Within LAK on r2SCAN geometries, an O atom (bonded to 2 Ga and 2 Zn; 2.51 Å from the defect) at interstitial H (charge -1; as H on metal; nearest metals Zn at 1.7 Å, Ga at 1.8 Å, Zn at 2.2 Å, Ga at 2.9 Å and Ga at 3.1 Å) in amorphous InGaZnO4 of low density (5.53 g/cm³) (remark: such values missed their lab check; a learned potential made the glass; usually not the lowest form at this charge) is found to have a ¹⁷O quadrupole coupling C_Q (eQV_zz/h) of 4.16 MHz.